When the band of the antisymmetric C-H stretch of CH3 bonded to C (the highest in wavenumber of 3 such; 2 modes per cell) at the reacting site after the step ZnEt2 → ZnEt* + Et* on Rh(111) (clean) (1.0 nm² cell) is calculated with r2SCAN+rVV10 (remark: not checked against measurements; the product may have lower forms), the out-of-plane IR intensity per cell is 21 km/mol. We ran ωB97X-D3(BJ) on gaseous Pt(CO)3(CNMe)⁻ (doublet, in loosely held pieces, anion of: tricarbonyl(methyl isocyanide)platinum) and found that its zero-point energy is 1.872 eV. We ran r2SCAN on HSE06 geometries on a nearest-neighbor V_O–La_Hf pair in hafnon (hafnium(IV) silicate) (charge +2, spin 1/2, about C1 symmetry, nucleus: O with 1 Si at 1.65 Å and 2 Hf at 2.16 to 2.28 Å, 2.28 Å from the atom with the most spin) (remark: the defect's images may have set the spin's place; in a test radical the isotropic part was over 25% off the all-electron value) and found that its a_iso(¹⁷O) is -58.6 MHz and its anisotropic part b of the ¹⁷O hyperfine interaction (A∥ = a_iso + 2b) is -49.2 MHz. When an O atom (bonded to 1 In and 2 Ga; 3.69 Å from the defect) at interstitial H (charge +1; as a hydroxyl; nearest metals Ga at 2.4 Å, Zn at 2.6 Å, In at 3.0 Å, Ga at 3.1 Å and Zn at 3.3 Å) in amorphous In-Ga-Zn oxide (In:Ga:Zn = 1:3:2) is calculated with r2SCAN meta-GGA (remark: not checked against measurements; a learned potential made the glass; without the cell's charged background, about 0.2 eV higher per unit of positive charge; with the core hole its sign may differ), the O 1s binding energy shift without final-state effects, relative to the O average in the defect-free film is 0.22 eV and the defect-induced initial-state shift in the O 1s binding energy of the same atom is 0.26 eV.